Calculated properties

## MgTiO₃ (P4mm)
vdW-DF-C09 results
remark: doubtful
conduction-band effective mass: 0.90 m_0

## IrCuAl₂ (P4/mmm), biaxial ε_∥ = -3%, (100) plane
PET-OMat-S (machine-learned potential) results
lowest optical phonon frequency at Γ (imaginary shown as negative): 113.7 cm⁻¹